First-principles data

formula  space group  theory  result  lab value
MgCO$_3$·5H$_2$O  No. 2  HSE06 hybrid DFT  calculated minimum direct band gap 6.67 eV  -
Fe22 O40 Zn7  No. 8  r2SCAN+U  shear modulus of elasticity 73 GPa; modulus of elasticity in tension 192 GPa  -
magnesite (magnesium carbonate)  -  r2SCAN meta-GGA  density ρ 3.04 g/cm³; energy relative to competing phases -149 meV atom⁻¹; cohesive energy 5.76 eV atom⁻¹  density 3 g/cm³ (magnesite, specific gravity), cohesive energy 2707.7 kJ/mol (298 K)
Al3 As3 Ga1 Li1 Se2  No. 44  HSE06 hybrid DFT  calculated minimum direct band gap 2.32 eV  -
RhO(OH)  R3m  r2SCAN+rVV10  volume 9.2 Å3/atom  -
Cs10 Ge4 Pt3  No. 121  r2SCAN meta-GGA  net magnetization 0.00 Bohr magnetons per atom  -
Cs1 Ge2 K2 Na1 Si2  No. 62  r2SCANh  calculated minimum direct band gap 2.16 eV; calculated band gap including spin-orbit coupling 2.13 eV; density ρ 2.72 g/cm³  -
B3 Ga7  No. 166  r2SCAN meta-GGA  calculated electronic band gap 0.00 eV  -